Crystal & Symmetry & Case & Functional & Remark & Result \\
\hline
Li$_2$NbTaSe$_6$ & R$\bar{3}$ & constrained to the Li$_2$NbBiSe$_6$ lattice & DFT-PBE & doubtful: it relaxed to a cell whose proportions differ from the given one's by over 8% & near-Fermi-level density of states (DOS, window half-width ≈ 0.2 eV) 0.129 states/eV per atom \\
Sn2Ge2SSe3 & Pm & -1.5% biaxial strain in the (001) plane & r2SCAN+rVV10 & - & volume per atom 24.3 Å³/atom \\